Calculated properties

* ordered Mg0.2Cd0.8Se(100) surface (space group I-4m2), 8.6 Å thin film: PBE+D3(BJ) ionization potential 5.73 eV
* Ga5PAs4 (space group R3m), (11-20) surface, 7.9 Å film: DFT (PBE) ionization potential 5.00 eV
* wurtzite GaP(10-10) surface (space group P63mc), 10.1 Å thin film: HSE06@PBE ionization potential 5.69 eV [lab value: GaP (F-43m): ionisation energy = 6.01 eV]
* BO2N (space group Pmm2), sheet, 1 layer: PBE+D3(BJ) (remark: doubtful) ionization potential 7.51 eV
* Sn3S4Se2 (space group Cm), free-standing 2D crystal, 1-layer: PBE+D3(BJ) (remark: doubtful) ionization potential 6.33 eV
* WSSe, free-standing 2D crystal: HSE06@PBE (remark: doubtful) ionization potential 6.00 eV
* Al4PAs2Sb(010) surface (space group Cm), 8.1 Å thin film: DFT-LDA ionization potential 5.48 eV
* CuPt-type In0.5Ga0.5As(11-20) surface, 6.2 Å thin film: PBE+D3(BJ) ionization potential 4.97 eV
* KBiS2 (space group R-3m), (11-20) surface, 10.2 Å film: RPBE ionization potential 4.15 eV
* Cu2InAlO4 (space group R-3m), (11-20) surface, 7.7 Å film: DFT (PBEsol) ionization potential 4.51 eV
* Bi4Sb2Te9, free-standing 2D crystal: rev-vdW-DF2 ionization potential 5.30 eV
* MgS, (001)-oriented slab, ~10 Å thick: DFT (PBEsol) ionization potential 5.56 eV